{"compound": "magnesium dicarbide", "space_group": "P42/mnm, #136", "system": "gold at the magnesium position (Au_Mg), 12.5% Au", "method": "LAK", "total spin moment per cell [Bohr magnetons]": 1, "largest on-site spin moment [Bohr magnetons]": 0.460}
{"compound": "CaLaCuGa", "system": "(110) thin film, about 10 Å thick", "method": "DFT-r2SCAN", "electronic density of states near the Fermi level (within about 0.2 eV) [states/eV per atom]": 0.502}